DFT results

| Compound | Symmetry | Functional | Shear modulus G [GPa] | Elastic modulus (E) [GPa] | experiment |
|---|---|---|---|---|---|
| YB4 | P4/mbm | PBE | 139.9 | 333 | Young's modulus = 350 GPa |
| Sr3Ir4Zn8 | I4/mmm | r²SCAN+rVV10 | 29 | 78 | - |
| Ce2B7C | Pmc21, No. 26 | PBE | 179.1 | 411 | - |
| ScNiGa | P63/mmc, No. 194 | r2SCAN | 56 | 144 | - |
| CrP4 (chromium tetraphosphide) | C2/c, No. 15 | PBE | 100 | 237 | - |
| ScTaBe2B2 | P-6m2, No. 187 | r2SCAN | 167.2 | 382 | - |
| tetragonal NbRu | - | PBE | 54.5 | 152 | - |
| TiCoGeH | P4/nmm, No. 129 | r2SCAN | 87 | 223 | - |